Calculated properties

[SCAN] Mo3Fe3AlGe (space group Pm), +0.8% biaxial strain in the (010) plane: N(E) within ~0.2 eV of EF = 0.527 states/eV per atom, spin polarisation near the Fermi level = -8.84 %, max. atomic spin moment ms = 2.578 Bohr magnetons
[DFT-LDA] zinc-blende GaBi (space group F-43m), pressure: 2 GPa: N(E) within ~0.2 eV of EF = 0.120 states/eV per atom
[DFT (PBE)] Pt, biaxially strained by +1.6% in the (001) plane, cell otherwise fixed: N(E) within ~0.2 eV of EF = 1.849 states/eV per atom, mean Fermi velocity ⟨vF⟩ = 4.159 10⁵ m/s, E_strain = 13.56 meV atom⁻¹, average in-plane stress (tensile positive) = 7.929 GPa
[DFT (PBE)] C1 Ge1 Pb2 (space group P3m1): N(E) within ~0.2 eV of EF = 0.398 states/eV per atom
[DFT (PBE)] PbNbO3 (space group Pm-3m), on the lattice of CaNbO3: N(E) within ~0.2 eV of EF = 0.363 states/eV per atom
[DFT (PBE)] C2 Ta1 Ti1 (space group P4/mmm): N(E) within ~0.2 eV of EF = 0.300 states/eV per atom, mean Fermi velocity ⟨vF⟩ = 6.748 10⁵ m/s, Hill shear modulus = 217.9 GPa, isotropic Young's modulus in the Voigt–Reuss–Hill (VRH) scheme = 523.1 GPa, elastic stiffness c11 = 569.6 GPa, elastic stiffness c12 = 187.1 GPa
[DFT (PBEsol)] HgPbO3 (space group R32), -2% biaxial strain in the (0001) plane (remark: doubtful): N(E) within ~0.2 eV of EF = 0.176 states/eV per atom
[DFT (r2SCAN)] C2 Si5 Sn1 (space group Cm): N(E) within ~0.2 eV of EF = 0.052 states/eV per atom
[DFT (PBEsol)] AlPSe2Te2, sheet, on the lattice of AlVSe2Te2: N(E) within ~0.2 eV of EF = 0.497 states/eV per atom
[DFT (PBE)] ZnSe (space group Fm-3m) (remark: doubtful): N(E) within ~0.2 eV of EF = 0.281 states/eV per atom
[DFT (r2SCAN)] HfNiSi2 (space group Pmn21), +2.25% biaxial strain in the (001) plane, other dimensions held: N(E) within ~0.2 eV of EF = 0.280 states/eV per atom
[r2SCAN+SOC] Te3 Zr2 (space group R-3): N(E) within ~0.2 eV of EF = 0.422 states/eV per atom
[revPBE] TaMnPb2Si2 (space group C2/m): N(E) within ~0.2 eV of EF = 0.579 states/eV per atom, spin polarisation near the Fermi level = -26.15 %, max. atomic spin moment ms = 3.652 Bohr magnetons
[DFT (PBE)] As1 S4 Ta1 (space group Cmmm): N(E) within ~0.2 eV of EF = 0.226 states/eV per atom
[DFT (PBE)] Al1 Li2 Pb1 (space group P4/mmm) (remark: doubtful: the k-mesh, or the interpolation on it, may be too coarse): N(E) within ~0.2 eV of EF = 0.297 states/eV per atom, mean Fermi velocity ⟨vF⟩ = 8.883 10⁵ m/s
[DFT-LDA] Ni4SiGe3 (space group Pm): N(E) within ~0.2 eV of EF = 0.294 states/eV per atom
[optB88-vdW] In (space group P63/mmc): N(E) within ~0.2 eV of EF = 0.409 states/eV per atom
[LDA (VWN)] Nb1 Si4 Ti2 Zr1 (space group Pmmm): N(E) within ~0.2 eV of EF = 0.577 states/eV per atom
[DFT (PBE)] Hf2 N2 Zr1 (space group R-3m), under biaxial strain of +1.2% in the (10-10) plane: N(E) within ~0.2 eV of EF = 0.383 states/eV per atom, E_strain = 5.297 meV atom⁻¹, average in-plane stress (tensile positive) = 5.010 GPa
[WC] CoNi3Si4 (space group Pm), at 12 GPa: N(E) within ~0.2 eV of EF = 0.285 states/eV per atom
[DFT (r2SCAN)] Al1 Bi2 O6 Ti1 (space group R-3), under biaxial strain of +1.2% in the (0001) plane: N(E) within ~0.2 eV of EF = 0.269 states/eV per atom
[DFT (PBE)] Mo1 Re1 Te4 (space group P-6m2), pressure: 8 GPa: N(E) within ~0.2 eV of EF = 0.569 states/eV per atom
[WC] Sr2RuO2S2 (space group I4/mmm), +1.5% biaxial strain in the (110) plane, other dimensions held: N(E) within ~0.2 eV of EF = 0.495 states/eV per atom, spin polarisation near the Fermi level = -45.81 %, max. atomic spin moment ms = 1.259 Bohr magnetons
[DFT (PBE)] Nb1 O6 Sb1 Sn2 (space group Pmm2): N(E) within ~0.2 eV of EF = 0.235 states/eV per atom
[DFT (PBE)] Hf1 Pt2 Sr1 (space group Amm2): N(E) within ~0.2 eV of EF = 0.506 states/eV per atom, mean Fermi velocity ⟨vF⟩ = 4.622 10⁵ m/s
[rSCAN] WC-type VN, under uniaxial strain of +2% in the [1-100] direction: N(E) within ~0.2 eV of EF = 0.111 states/eV per atom
[PBE+D3] MgAg2In (space group Fm-3m) (remark: doubtful: the k-mesh, or the interpolation on it, may be too coarse): N(E) within ~0.2 eV of EF = 0.206 states/eV per atom, mean Fermi velocity ⟨vF⟩ = 14.51 10⁵ m/s
[LAK] Ge1 Pt4 V1 (space group P-6m2), under biaxial strain of +2.4% in the (0001) plane (remark: doubtful: the average over energy may be far from the value at the Fermi level itself, and can even change the other way): N(E) within ~0.2 eV of EF = 0.788 states/eV per atom
[DFT (PBE)] O4 Ti1 V1, atomically thin sheet, uniaxial strain εyy = +1.5%, y in-plane and ⊥ shortest lattice vector: N(E) within ~0.2 eV of EF = 0.535 states/eV per atom, spin polarisation near the Fermi level = 100 %, max. atomic spin moment ms = 0.978 Bohr magnetons, E_strain = 1.713 meV atom⁻¹, uniaxial stress (tension positive) = 1.823 N/m
[DFT (PBE)] Cu2NiSn (space group Pm): N(E) within ~0.2 eV of EF = 0.431 states/eV per atom
[revTPSS] Ca1 In2 Si2 (space group P4mm), under biaxial strain of +1% in the (001) plane (remark: doubtful): N(E) within ~0.2 eV of EF = 0.153 states/eV per atom
[r2SCAN+rVV10] As2 Nb1 (space group I4/mmm): N(E) within ~0.2 eV of EF = 0.448 states/eV per atom